First-principles data

Formula, Case, Method, Combined contribution of all fluorine atoms to the net spin magnetisation [electrons], Combined contribution of all hydrogen atoms to the net spin magnetisation [electrons], Combined contribution of all hafnium atoms to the net spin magnetisation [electrons], Combined contribution of all oxygen atoms to the net spin magnetisation [electrons]
monoclinic hafnium dioxide, "Hᵢ–Fᵢ pair, +1 charge state, S = 1/2, symmetry close to C1", HSE06 hybrid DFT, 0.08, 0.00, -0.02, 0.94